Calculated properties

Crystal & Symmetry & System & Theory & Remark & Result \\
\hline
HfO$_{2}$ & Pca2$_{1}$ & native O interstitial next to a native O interstitial, charge -1, spin 1/2, about C1 symmetry, nucleus: O with 1 O at 2.01 Å and 3 Hf at 2.05 to 2.29 Å, part of the defect, 2.01 Å from the atom with the most spin & HSE06 & this charge is never the stable one; the electron may be partly the host's own & isotropic part of the ¹⁷O hyperfine tensor -87.4 MHz; anisotropic ¹⁷O hyperfine coupling constant b (A∥ = a + 2b) -61.3 MHz; eQV_zz/h at the ¹⁷O nucleus -6.05 MHz; EFG asymmetry parameter η 0.43; net spin within the atom's Voronoi cell 0.368 electrons; s-projected spin magnetization within the atom's PAW sphere 0.013 electrons \\
alpha-quartz SiO2 & P3221 & Ge on Si's site next to interstitial K, charge 0, spin 1/2, about C1 symmetry, nucleus: O with 1 Si at 1.60 Å, 1 Ge at 1.83 Å and 1 K at 2.88 Å, 1.83 Å from the atom with the most spin & PBEsol on HSE06 geometries & this charge is never the stable one & isotropic part of the ¹⁷O hyperfine tensor -23.7 MHz; anisotropic ¹⁷O hyperfine coupling constant b (A∥ = a + 2b) -4.36 MHz; eQV_zz/h at the ¹⁷O nucleus -5.49 MHz; net spin within the atom's Voronoi cell 0.027 electrons \\
alpha-Al$_{2}$O$_{3}$ & R$\bar{3}$c & substitutional Re impurity at the Al site, charge -1, spin 1/2, about C1 symmetry, nucleus: O with 3 Al at 1.81 to 2.01 Å and 1 Re at 2.08 Å, 2.08 Å from the atom with the most spin & PBEsol on HSE06 geometries & - & isotropic part of the ¹⁷O hyperfine tensor -6.04 MHz; anisotropic ¹⁷O hyperfine coupling constant b (A∥ = a + 2b) -6.80 MHz; eQV_zz/h at the ¹⁷O nucleus 1.97 MHz; net spin within the atom's Voronoi cell 0.054 electrons \\
cubic Y$_{2}$O$_{3}$ & - & substitutional F impurity at the O site next to a substitutional Zr impurity at the Y site, charge +1, spin 1/2, on the Y site with 6 O at a mean 2.28 Å, about C1 symmetry, nucleus: O with 4 Y at 2.24 to 2.31 Å, 4.19 Å from the atom with the most spin & HSE06 & - & isotropic part of the ¹⁷O hyperfine tensor -8.83 MHz; anisotropic ¹⁷O hyperfine coupling constant b (A∥ = a + 2b) -2.81 MHz; eQV_zz/h at the ¹⁷O nucleus -0.79 MHz; EFG asymmetry parameter η 0.70; net spin within the atom's Voronoi cell 0.045 electrons; s-projected spin magnetization within the atom's PAW sphere 0.001 electrons \\
ordered Hf$_{0.5}$Zr$_{0.5}$O$_{2}$ & Pc & substitutional C impurity at the O site next to a substitutional La impurity at the Hf site, polar orthorhombic phase, Hf and Zr in alternate (001) planes, charge 0, spin 1/2, on the O site with 2 Hf and 2 Zr at a mean 2.19 Å, about C1 symmetry, nucleus: O with 2 Hf at 2.02 to 2.23 Å and 1 Zr at 2.14 Å, 2.83 Å from the atom with the most spin & r2SCAN on HSE06 geometries & this charge is never the stable one; in a test radical the isotropic part was over 25% off the all-electron value & isotropic part of the ¹⁷O hyperfine tensor -8.83 MHz; anisotropic ¹⁷O hyperfine coupling constant b (A∥ = a + 2b) -3.83 MHz \\
baddeleyite (ZrO$_{2}$) & - & substitutional Os impurity at the Zr site, charge -1, spin 1/2, about C1 symmetry, nucleus: O with 1 Os at 2.02 Å and 2 Zr at 2.04 to 2.09 Å, 2.02 Å from the atom with the most spin & r2SCAN on HSE06 geometries & in a test radical the isotropic part was over 25% off the all-electron value & isotropic part of the ¹⁷O hyperfine tensor -4.10 MHz; anisotropic ¹⁷O hyperfine coupling constant b (A∥ = a + 2b) -5.16 MHz \\
hafnon (HfSiO$_{4}$) & - & substitutional B impurity at the Si site next to a substitutional Y impurity at the Hf site, charge -1, spin 1/2, about Cs symmetry, nucleus: O with 1 B at 1.48 Å, 1 Hf at 2.20 Å and 1 Y at 2.44 Å, with the most spin & r2SCAN on HSE06 geometries & in a test radical the isotropic part was over 25% off the all-electron value & isotropic part of the ¹⁷O hyperfine tensor -64.0 MHz; anisotropic ¹⁷O hyperfine coupling constant b (A∥ = a + 2b) -75.3 MHz \\
zircon-type ZrSiO$_{4}$ & - & substitutional F impurity at the O site next to a vacant O site, charge 0, spin 1/2, about Cs symmetry, nucleus: O with 1 Si at 1.68 Å and 2 Zr at 2.13 to 2.27 Å, 1.68 Å from the atom with the most spin, mean of 2 alike & PBEsol on HSE06 geometries & this charge is never the stable one & isotropic part of the ¹⁷O hyperfine tensor -1.39 MHz; anisotropic ¹⁷O hyperfine coupling constant b (A∥ = a + 2b) -2.30 MHz; eQV_zz/h at the ¹⁷O nucleus -2.87 MHz; net spin within the atom's Voronoi cell 0.018 electrons \\
β-Ga$_{2}$O$_{3}$ & - & substitutional K impurity at the Ga site, charge +1, spin 3/2, on the Ga site with 4 O at a mean 1.84 Å, about C1 symmetry, nucleus: O with 3 Ga at 1.86 to 1.99 Å, 5.31 Å from the atom with the most spin & HSE06 & a lower, rearranged state exists & isotropic part of the ¹⁷O hyperfine tensor -13.9 MHz; anisotropic ¹⁷O hyperfine coupling constant b (A∥ = a + 2b) -16.8 MHz; eQV_zz/h at the ¹⁷O nucleus 2.71 MHz; EFG asymmetry parameter η 0.53; net spin within the atom's Voronoi cell 0.299 electrons; s-projected spin magnetization within the atom's PAW sphere 0.007 electrons \\
hexagonal La2O3 & P-3m1 & Ni on La's site, charge +1, spin 2, about Cs symmetry, nucleus: O with 1 Ni at 1.93 Å and 3 La at 2.35 Å, 1.93 Å from the atom with the most spin & r2SCAN on HSE06 geometries & a lower, rearranged state exists; in a test radical the isotropic part was over 25% off the all-electron value & isotropic part of the ¹⁷O hyperfine tensor -15.0 MHz; anisotropic ¹⁷O hyperfine coupling constant b (A∥ = a + 2b) -6.24 MHz \\
MgO & - & substitutional Na impurity at the Mg site next to a substitutional Na impurity at the Mg site, charge -1, spin 1/2, about C2v symmetry, nucleus: O with 4 Mg at 2.05 to 2.19 Å and 2 Na at 2.30 Å, with the most spin & PBEsol on HSE06 geometries & HSE06, which gave the structure, may spread the hole too far & isotropic part of the ¹⁷O hyperfine tensor -13.8 MHz; anisotropic ¹⁷O hyperfine coupling constant b (A∥ = a + 2b) -56.2 MHz; eQV_zz/h at the ¹⁷O nucleus -6.36 MHz; net spin within the atom's Voronoi cell 0.380 electrons \\
bixbyite In2O3 & Ia-3 & Hg on In's site, charge 0, spin 1/2, on the In site with 6 O at a mean 2.19 Å, about C2 symmetry, nucleus: O with 3 In at 2.17 to 2.22 Å and 1 Hg at 2.25 Å, 2.81 Å from the atom with the most spin, mean of 2 alike & DD-PBE0 on HSE06 geometries & - & isotropic part of the ¹⁷O hyperfine tensor -31.3 MHz; anisotropic ¹⁷O hyperfine coupling constant b (A∥ = a + 2b) -27.4 MHz; eQV_zz/h at the ¹⁷O nucleus -2.30 MHz; net spin within the atom's Voronoi cell 0.165 electrons \\